Calculated properties

* Ga2 La5 Sn1 (#140): r²SCAN density 6.350 g/cm³, mean distance to the nearest neighbour 3.208 Å, lattice constant a 8.564 Å, lattice constant c 13.59 Å, mean distance from the Ga site to its 9 nearest neighbours 3.234 Å
* Cd1 O8 S2 Sr1 (#148): r²SCAN density 4.325 g/cm³, mean distance to the nearest neighbour 1.656 Å, lattice constant a 4.913 Å, lattice constant c 21.60 Å, mean distance from the Cd site to its 6 nearest neighbours 2.309 Å
* spinel Ge2SiN4, (001)-plane biaxial strain: -0.75%: GGA-PBEsol density 5.846 g/cm³, mean distance to the nearest neighbour 1.845 Å, shortest distance from N to its first shell of neighbours 1.793 Å, longest distance from N to its first shell of neighbours 1.996 Å, strain normal to the (001) plane 0.585 %
* Cu3 Ga1 Pd4 (#139): r²SCAN density 10.59 g/cm³, mean distance to the nearest neighbour 2.588 Å, lattice constant a 4.244 Å, lattice constant c 11.95 Å, mean distance from the Ga site to its 14 nearest neighbours 2.767 Å